Computed values

Q: What does HSE06 hybrid DFT give for Sc2SiSe in R-3m?
A: The formation energy from the elements is -1.32 eV per atom.

Task: estimate the r2SCAN meta-GGA result for NaSnTe2 in I4/mcm.
Answer: volumetric mass density 5.163 g/cm^3, average distance from each atom to its closest neighbor 3.084 Å, unit cell dimension a 8.291 Å, c-axis lattice parameter 7.428 Å and mean Na-site bond distance (CN = 10) 3.569 Å

Task: estimate the BEEF-vdW result for Al4PtGe in P4/mmm.
Answer: average DOS within approximately ±0.2 eV of the Fermi level 0.244 states/eV per atom

Q: What does HSEsol give for Ir6VTi in P-6m2 (external pressure of 10 GPa)?
A: The theoretical band gap is 0.00 eV.